Simulation summary

| Crystal | Case | Method | Mean Zr bond length inside a domain [Å] | Mean bond length of Zr at the wall [Å] | d_mean(Zr) at the domain-wall-motion transition state [Å] |
|---|---|---|---|---|---|
| the 180° domain wall on (100) in polar orthorhombic (Pca21) ZrO2 | with the tetragonal pattern kept and the polar layers in register, strained across the polar axis by +3% along a and 0% along b | r2SCAN+rVV10 | 2.177 | 2.176 | 2.191 |